DFT results

Compound, Case, Method, Remark, Result
Ru(0001) surface with a 1/4 ML p(2×2) oxygen adlayer in hcp hollow sites, "F atom (bonded to C, and to Ru of the surface) of intact adsorbed CF2, coverage 0.99 per nm²", r2SCAN+rVV10, "at best metastable, as a reacted form is lower", bonded F–C distance 1.42 Å; adsorbate–surface F–Ru bond length 2.40 Å; height above the topmost non-hydrogen atom of the adsorbate-free surface 1.0 Å
AlH(CH3)2(ads) → AlH(CH3)(ads) + CH3(ads) on the Al-terminated (110) surface of Al3Ta at a N(CH3)2 precoverage of 3.6 nm⁻², 1.4 nm² cell, rev-vdW-DF2, "this method missed its lab check on clean surfaces' barriers; an adsorbed state may be short-lived; the layer rearranges into a higher form than its reference, and a lower one may exist; only an estimate, as no saddle converged", reverse activation barrier from the separately adsorbed products 0.78 eV
amorphous InGaZnO4 of low density (5.24 g/cm³), "In atom (with a share of the trapped electrons; neighbours O at 2.14, 2.14, 2.14 and 2.61 Å; nearest metal In at 2.86 Å; 1.62 Å from the defect) at an O vacancy with one H 2.6 Å away (charge -1; as H on metal; the missing O was bonded to 2 In and 2 Zn; the metals nearest to the vacant site are In at 1.6 Å, In at 2.0 Å, Zn at 2.2 Å, Zn at 2.3 Å and Ga at 3.4 Å)", LAK on r2SCAN geometries, "such values missed their lab check, which had only other elements; a learned potential made the glass; metals trap two of the electrons, and in HSE06 such forms are almost never as stable as charge +1", ¹¹⁵In nuclear quadrupole coupling constant (C_Q) -350 MHz; quadrupole asymmetry parameter η 0.36
Al_Si defect near the interface of Si3N4 with the polar faces of Al0.25Ga0.75N, "0.8 Å into the amorphous Si3N4 from interface 2, the N face, (000-1), of Al0.25Ga0.75N against Si3N4, at a site bonded to 4 N", DFT-HSE06, one site in one model; this method missed its lab check, "isotropic HFCC (14N) of the atom with the largest spin population, charge state 0 34.5 MHz"